{"compound": "Na2HTeSO5F3", "space_group": "P21/c", "method": "DFT-r2SCAN", "sulfur 3p occupation number per atom": 1.2, "centre of gravity of the occupied S 3p states with respect to the top of the valence band [eV]": -5.79, "oxygen 2p occupation number per atom": 4.9, "centre of gravity of the occupied O 2p states with respect to the top of the valence band [eV]": -2.81, "fluorine 2p occupation number per atom": 5.6, "centre of gravity of the occupied F 2p states with respect to the top of the valence band [eV]": -3.71}
{"compound": "Cs3InO3", "space_group": "P21/c", "method": "r2SCAN+rVV10", "oxygen 2p occupation number per atom": 5.2, "centre of gravity of the occupied O 2p states with respect to the top of the valence band [eV]": -0.82}
{"compound": "Nb6Mo5Ga", "space_group": "Immm", "method": "DFT-r2SCAN", "gallium 4p occupation number per atom": 2.3, "DOS-weighted average of E − EF over occupied Ga 4p states [eV]": -2.95}
{"compound": "Zr(Se2O5)(SeO4)", "space_group": "Cc", "method": "DFT-r2SCAN", "zirconium 4d occupation number per atom": 1.7, "centre of gravity of the occupied Zr 4d states with respect to the top of the valence band [eV]": -3.88, "selenium 4p occupation number per atom": 1.8, "centre of gravity of the occupied Se 4p states with respect to the top of the valence band [eV]": -5.14, "oxygen 2p occupation number per atom": 4.8, "centre of gravity of the occupied O 2p states with respect to the top of the valence band [eV]": -2.61}
{"compound": "Ta6MoMn5", "space_group": "Cmmm", "method": "DFT-r2SCAN", "tantalum 5d occupation number per atom": 4.0, "DOS-weighted average of E − EF over occupied Ta 5d states [eV]": -2.54, "molybdenum 4d occupation number per atom": 5.5, "DOS-weighted average of E − EF over occupied Mo 4d states [eV]": -2.29, "manganese 3d occupation number per atom": 6.0, "DOS-weighted average of E − EF over occupied Mn 3d states [eV]": -1.65}
{"compound": "La2ScAl3", "space_group": "R-3m", "method": "DFT-r2SCAN", "lanthanum 5d occupation number per atom": 2.3, "DOS-weighted average of E − EF over occupied La 5d states [eV]": -1.69, "lanthanum 4f occupation number per atom": 0.1, "DOS-weighted average of E − EF over occupied La 4f states [eV]": -1.06, "scandium 3d occupation number per atom": 1.7, "DOS-weighted average of E − EF over occupied Sc 3d states [eV]": -1.21}
{"compound": "C13H17ClN2O", "space_group": "P-1", "method": "r2SCAN+rVV10", "carbon 2p occupation number per atom": 2.8, "centre of gravity of the occupied C 2p states with respect to the top of the valence band [eV]": -5.16, "hydrogen 1s occupation number per atom": 0.7, "centre of gravity of the occupied H 1s states with respect to the top of the valence band [eV]": -5.79, "oxygen 2p occupation number per atom": 4.4, "centre of gravity of the occupied O 2p states with respect to the top of the valence band [eV]": -4.94}
{"compound": "La3Ni3Sb4", "space_group": "I-43d", "method": "DFT-r2SCAN", "antimony 5s occupation number per atom": 1.6, "DOS-weighted average of E − EF over occupied Sb 5s states [eV]": -9.16, "antimony 5p occupation number per atom": 3.6, "DOS-weighted average of E − EF over occupied Sb 5p states [eV]": -2.52}
{"compound": "Y2FePt3Ge4", "space_group": "P-4m2", "method": "DFT-r2SCAN", "germanium 4s occupation number per atom": 1.4, "DOS-weighted average of E − EF over occupied Ge 4s states [eV]": -9.37, "germanium 4p occupation number per atom": 3.0, "DOS-weighted average of E − EF over occupied Ge 4p states [eV]": -3.95}
{"compound": "RbSrBrCl2", "space_group": "P4/mbm", "method": "r2SCAN+rVV10", "rubidium 4p occupation number per atom": 6.0, "centre of gravity of the occupied Rb 4p states with respect to the top of the valence band [eV]": -8.81, "bromine 4p occupation number per atom": 5.8, "centre of gravity of the occupied Br 4p states with respect to the top of the valence band [eV]": -0.71, "chlorine 3p occupation number per atom": 5.8, "centre of gravity of the occupied Cl 3p states with respect to the top of the valence band [eV]": -0.85}
{"compound": "Ta2Nb2Mo3", "space_group": "R-3m", "method": "DFT-r2SCAN", "tantalum 5d occupation number per atom": 4.0, "DOS-weighted average of E − EF over occupied Ta 5d states [eV]": -1.92, "niobium 4d occupation number per atom": 4.3, "DOS-weighted average of E − EF over occupied Nb 4d states [eV]": -1.95, "molybdenum 4d occupation number per atom": 5.2, "DOS-weighted average of E − EF over occupied Mo 4d states [eV]": -2.13}
{"compound": "FeRu2O6", "space_group": "P42/mnm", "method": "r2SCAN+U", "iron 3d occupation number per atom": 5.6, "DOS-weighted average of E − EF over occupied Fe 3d states [eV]": -6.66, "ruthenium 4d occupation number per atom": 5.7, "DOS-weighted average of E − EF over occupied Ru 4d states [eV]": -4.05, "oxygen 2p occupation number per atom": 4.9, "DOS-weighted average of E − EF over occupied O 2p states [eV]": -4.32}
{"compound": "ThBiSb", "space_group": "P4/nmm", "method": "r2SCAN+rVV10", "thorium 6d occupation number per atom": 2.7, "thorium 5f occupation number per atom": 0.5, "DOS-weighted average of E − EF over occupied Th 5f states [eV]": -1.22, "bismuth 6s occupation number per atom": 1.7, "DOS-weighted average of E − EF over occupied Bi 6s states [eV]": -10.94, "bismuth 6p occupation number per atom": 3.2}
{"compound": "Pt2Bi3Te", "space_group": "P-3m1", "method": "r2SCAN+rVV10", "tellurium 5s occupation number per atom": 1.8, "DOS-weighted average of E − EF over occupied Te 5s states [eV]": -11.92, "tellurium 5p occupation number per atom": 4.1, "DOS-weighted average of E − EF over occupied Te 5p states [eV]": -3.77}
{"compound": "La2Pd4Si3P", "space_group": "P4mm", "method": "DFT-r2SCAN", "silicon 3p occupation number per atom": 2.8, "DOS-weighted average of E − EF over occupied Si 3p states [eV]": -3.38, "phosphorus 3p occupation number per atom": 3.6, "DOS-weighted average of E − EF over occupied P 3p states [eV]": -4.04}
{"compound": "MgRh2Ga", "space_group": "Fm-3m", "method": "DFT-r2SCAN", "rhodium 4d occupation number per atom": 8.6, "DOS-weighted average of E − EF over occupied Rh 4d states [eV]": -2.24, "gallium 4s occupation number per atom": 1.2, "DOS-weighted average of E − EF over occupied Ga 4s states [eV]": -7.13, "gallium 4p occupation number per atom": 2.4, "DOS-weighted average of E − EF over occupied Ga 4p states [eV]": -3.53}
{"compound": "TiTaTe4", "space_group": "P-3m1", "method": "r2SCAN+rVV10", "titanium 3d occupation number per atom": 2.8, "DOS-weighted average of E − EF over occupied Ti 3d states [eV]": -2.39, "tantalum 5d occupation number per atom": 4.1, "DOS-weighted average of E − EF over occupied Ta 5d states [eV]": -2.90, "tellurium 5s occupation number per atom": 1.8, "DOS-weighted average of E − EF over occupied Te 5s states [eV]": -11.50}
{"compound": "CoNi9Ga2", "space_group": "P4/mmm", "method": "DFT-r2SCAN", "cobalt 3d occupation number per atom": 7.7, "DOS-weighted average of E − EF over occupied Co 3d states [eV]": -3.02, "nickel 3d occupation number per atom": 8.8, "DOS-weighted average of E − EF over occupied Ni 3d states [eV]": -2.19, "gallium 4s occupation number per atom": 1.3, "DOS-weighted average of E − EF over occupied Ga 4s states [eV]": -7.58}
{"compound": "Rb3Y3SnS8", "space_group": "R-3m", "method": "r2SCAN+rVV10", "sulfur 3p occupation number per atom": 4.9, "centre of gravity of the occupied S 3p states with respect to the top of the valence band [eV]": -1.43}
{"compound": "C16H20N10O8Zn", "space_group": "P-1", "method": "r2SCAN+rVV10", "nitrogen 2p occupation number per atom": 3.3, "centre of gravity of the occupied N 2p states with respect to the top of the valence band [eV]": -4.46, "hydrogen 1s occupation number per atom": 0.6, "centre of gravity of the occupied H 1s states with respect to the top of the valence band [eV]": -5.89}
{"compound": "Dy5Co2B6", "space_group": "R-3m", "method": "DFT-r2SCAN", "dysprosium 5d occupation number per atom": 2.1, "DOS-weighted average of E − EF over occupied Dy 5d states [eV]": -1.90, "cobalt 3d occupation number per atom": 7.8, "DOS-weighted average of E − EF over occupied Co 3d states [eV]": -2.05, "boron 2p occupation number per atom": 2.5, "DOS-weighted average of E − EF over occupied B 2p states [eV]": -4.69}
{"compound": "Cs2IF7", "space_group": "C2/c", "method": "DFT-r2SCAN", "cesium 5p occupation number per atom": 6.0, "centre of gravity of the occupied Cs 5p states with respect to the top of the valence band [eV]": -5.57, "iodine 5p occupation number per atom": 1.8, "centre of gravity of the occupied I 5p states with respect to the top of the valence band [eV]": -6.31, "fluorine 2p occupation number per atom": 5.6, "centre of gravity of the occupied F 2p states with respect to the top of the valence band [eV]": -2.75}
{"compound": "YRhGa3Ge", "space_group": "I4mm", "method": "DFT-r2SCAN", "yttrium 4d occupation number per atom": 2.2, "DOS-weighted average of E − EF over occupied Y 4d states [eV]": -2.95, "rhodium 4d occupation number per atom": 8.4, "DOS-weighted average of E − EF over occupied Rh 4d states [eV]": -3.17, "gallium 4s occupation number per atom": 1.1, "DOS-weighted average of E − EF over occupied Ga 4s states [eV]": -6.78}
{"compound": "MgZnCoF6", "space_group": "P-31c", "method": "r2SCAN+U", "zinc 3d occupation number per atom": 10, "centre of gravity of the occupied Zn 3d states with respect to the top of the valence band [eV]": -3.97, "cobalt 3d occupation number per atom": 7.1, "centre of gravity of the occupied Co 3d states with respect to the top of the valence band [eV]": -2.01, "fluorine 2p occupation number per atom": 5.8, "centre of gravity of the occupied F 2p states with respect to the top of the valence band [eV]": -3.80}
{"compound": "Pd2In2O7 pyrochlore", "method": "DFT-r2SCAN", "oxygen 2p occupation number per atom": 4.8, "centre of gravity of the occupied O 2p states with respect to the top of the valence band [eV]": -2.87}
{"compound": "AgNbBr6", "space_group": "R-3", "method": "r2SCAN+rVV10", "silver 4d occupation number per atom": 9.9, "centre of gravity of the occupied Ag 4d states with respect to the top of the valence band [eV]": -2.38, "niobium 4d occupation number per atom": 3.6, "bromine 4p occupation number per atom": 5.3, "centre of gravity of the occupied Br 4p states with respect to the top of the valence band [eV]": -2.22}
{"compound": "Y5Mg13Cu5", "space_group": "Cmcm", "method": "DFT-r2SCAN", "yttrium 4d occupation number per atom": 2.5, "DOS-weighted average of E − EF over occupied Y 4d states [eV]": -1.57, "copper 3d occupation number per atom": 9.8, "DOS-weighted average of E − EF over occupied Cu 3d states [eV]": -3.21}
{"compound": "CuFe2S4", "space_group": "R3m", "method": "DFT-r2SCAN", "copper 3d occupation number per atom": 9.6, "centre of gravity of the occupied Cu 3d states with respect to the top of the valence band [eV]": -2.80, "iron 3d occupation number per atom": 6.5, "centre of gravity of the occupied Fe 3d states with respect to the top of the valence band [eV]": -2.84, "sulfur 3p occupation number per atom": 4.6, "centre of gravity of the occupied S 3p states with respect to the top of the valence band [eV]": -4.29}
{"compound": "Sc6MnZn5", "space_group": "Immm", "method": "DFT-r2SCAN", "scandium 3d occupation number per atom": 2.1, "DOS-weighted average of E − EF over occupied Sc 3d states [eV]": -1.52, "manganese 3d occupation number per atom": 5.5, "DOS-weighted average of E − EF over occupied Mn 3d states [eV]": -3.46, "zinc 3d occupation number per atom": 9.9, "DOS-weighted average of E − EF over occupied Zn 3d states [eV]": -7.21}
{"compound": "Th2Al2Se", "space_group": "R-3m", "method": "r2SCAN+rVV10", "thorium 6d occupation number per atom": 2.9, "DOS-weighted average of E − EF over occupied Th 6d states [eV]": -2.62, "thorium 5f occupation number per atom": 0.4, "DOS-weighted average of E − EF over occupied Th 5f states [eV]": -1.78, "aluminum 3p occupation number per atom": 2.2, "DOS-weighted average of E − EF over occupied Al 3p states [eV]": -2.72}
{"compound": "Sr2Ca5Al2", "space_group": "Cmce", "method": "DFT-r2SCAN", "aluminum 3p occupation number per atom": 3.3, "DOS-weighted average of E − EF over occupied Al 3p states [eV]": -1.32}
{"compound": "C9H13N3O", "space_group": "P-1", "method": "r2SCAN+rVV10", "carbon 2p occupation number per atom": 2.7, "centre of gravity of the occupied C 2p states with respect to the top of the valence band [eV]": -5.32, "hydrogen 1s occupation number per atom": 0.6, "centre of gravity of the occupied H 1s states with respect to the top of the valence band [eV]": -6.32, "oxygen 2p occupation number per atom": 4.7, "centre of gravity of the occupied O 2p states with respect to the top of the valence band [eV]": -4.27}